Calculated properties

Calculations on the MoOCl₄/Mo(321) adsorption system with rev-vdW-DF2 yield a ΔZPE_ads of 0 eV, a total net Bader charge summed over the adsorbate atoms of -2.13 e, a ΔΦ upon adsorption (1 adsorbate per 1.11 nm²) of 0.71 eV and a highest harmonic vibrational frequency of the adsorbate of 602 cm-1.

Calculations on CF4 adsorbed on Ru(0001) with rev-vdW-DF2 yield a ΔZPE_ads of 0.02 eV, a total net Bader charge summed over the adsorbate atoms of -0.05 e, a ΔΦ upon adsorption (1 adsorbate per 1.02 nm²) of -0.09 eV and a highest harmonic vibrational frequency of the adsorbate of 1189 cm-1.